Computed values

According to r2SCAN+rVV10, yttrium hafnium nitride (Y3HfN4) in Cmmm has a DOS near EF (about ±0.2 eV) of 0.136 states/eV per atom. At the HISS+SOC level, Cu2Ag2SnSb in P4mm shows a DOS near EF (about ±0.2 eV) of 0.245 states/eV per atom. According to LDA, the Ca-Fe-Al compound CaFe2Al3 in P4/mmm has a DOS near EF (about ±0.2 eV) of 1.085 states/eV per atom, a spin polarisation in the vicinity of the Fermi level of -37.88 % and a maximum spin magnetic moment on a single atom of 1.343 Bohr magnetons. According to LDA, the Ru-Pt compound Ru5Pt3 in Amm2 has a DOS near EF (about ±0.2 eV) of 1.304 states/eV per atom. According to PBEsol, ScZr4Zn in Cmmm has a DOS near EF (about ±0.2 eV) of 1.109 states/eV per atom, a VRH shear modulus G of 29.10 GPa, a Young's modulus (Voigt–Reuss–Hill average) of 78.54 GPa, a ν (Hill average) of 0.350, a longitudinal sound velocity vl (polycrystalline) of 4.466 km s⁻¹ and an aggregate shear-wave velocity VS of 2.148 km s⁻¹. According to PBEsol, Bi2S2Te in I4/mmm has a DOS near EF (about ±0.2 eV) of 0.316 states/eV per atom. At the PBEsol level, the W-Cu-Al compound WCu2Al in P4/mmm shows a DOS near EF (about ±0.2 eV) of 0.256 states/eV per atom, a ⟨vF⟩ of 6.805 10⁵ m/s, a VRH shear modulus G of 86.65 GPa, a Young's modulus (Voigt–Reuss–Hill average) of 225.5 GPa, a stiffness matrix element C11 of 314.8 GPa and a stiffness matrix element C12 of 125.3 GPa. At the r2SCAN+SOC level, barium silver gold antimonide (Ba2AgAuSb2) in P-6m2 shows a DOS near EF (about ±0.2 eV) of 0.017 states/eV per atom. At the HSEsol+SOC level, La4Cd3Ga in R-3m shows a DOS near EF (about ±0.2 eV) of 1.012 states/eV per atom. According to LDA, the V-Mo compound V5Mo2 in I4/mmm (at a pressure of 5 GPa) has a DOS near EF (about ±0.2 eV) of 1.172 states/eV per atom. According to HSE06, vanadium niobium carbide (V2Nb4C3) in P-3m1 (remark: doubtful) has a DOS near EF (about ±0.2 eV) of 0.268 states/eV per atom. At the LAK level, Ti2Ir2NiCuAl2 in P-4m2 shows a DOS near EF (about ±0.2 eV) of 0.709 states/eV per atom. According to PBEsol, CuAl2-type Ta2Ni in I4/mcm (-1.5% biaxial strain in the (001) plane) has a DOS near EF (about ±0.2 eV) of 1.016 states/eV per atom, a total energy per atom referenced to zero strain of 9.981 meV per atom and a half-trace of the in-plane stress tensor (compression negative) of -7.013 GPa. At the r2SCAN level, the Au-Pt-Zn compound AuPt2Zn in I-4m2 shows a DOS near EF (about ±0.2 eV) of 0.525 states/eV per atom and a ⟨vF⟩ of 4.774 10⁵ m/s. At the r2SCAN level, MnFeNi in Imm2 shows a DOS near EF (about ±0.2 eV) of 0.737 states/eV per atom, a ⟨vF⟩ of 3.198 10⁵ m/s, a spin polarisation in the vicinity of the Fermi level of -65.19 % and a maximum spin magnetic moment on a single atom of 3.393 Bohr magnetons. According to HSE06, the In-Ga-Bi compound In2GaBi3 in I-4m2 (with the lattice vectors of In2GaSb3) has a DOS near EF (about ±0.2 eV) of 0.019 states/eV per atom. At the HSE06 level, the Sc-Cu-Au compound ScCu4Au in F-43m shows a DOS near EF (about ±0.2 eV) of 0.421 states/eV per atom. At the LDA level, the Ru-Cu compound RuCu3 in I4/mmm shows a DOS near EF (about ±0.2 eV) of 1.119 states/eV per atom and a ⟨vF⟩ of 1.701 10⁵ m/s. At the r2SCAN-L level, Nb2ZrSi2C5 in R3m shows a DOS near EF (about ±0.2 eV) of 0.385 states/eV per atom. At the LDA level, strontium indium hydride (SrIn2H2) in P-3m1 shows a DOS near EF (about ±0.2 eV) of 0.054 states/eV per atom, a VRH shear modulus G of 32.26 GPa, a Young's modulus (Voigt–Reuss–Hill average) of 78.11 GPa, a stiffness matrix element C11 of 113.0 GPa, a stiffness matrix element C12 of 41.26 GPa and a stiffness matrix element C13 of 20.76 GPa. According to PBEsol, the Hf-W-Sn compound HfWSn in I4/mmm has a DOS near EF (about ±0.2 eV) of 0.528 states/eV per atom, a stiffness matrix element C11 of 138.4 GPa, a stiffness matrix element C12 of 149.8 GPa, a stiffness matrix element C13 of 106.2 GPa, a stiffness matrix element C33 of 300.2 GPa and a stiffness matrix element C44 of 23.62 GPa. According to HSE06, the Ta-Nb-Au compound Ta3Nb2Au in P4/mmm has a DOS near EF (about ±0.2 eV) of 0.724 states/eV per atom. According to vdW-DF2, the Cr-Mn-Ga compound Cr3MnGa2 in P4mm has a DOS near EF (about ±0.2 eV) of 0.834 states/eV per atom, a VRH shear modulus G of 83.99 GPa, a Young's modulus (Voigt–Reuss–Hill average) of 215.2 GPa, a stiffness matrix element C11 of 278.1 GPa, a stiffness matrix element C12 of 106.9 GPa and a stiffness matrix element C13 of 122.7 GPa. At the r2SCAN+D4+SOC level, In4BSb5 in Imm2 shows a DOS near EF (about ±0.2 eV) of 0.040 states/eV per atom.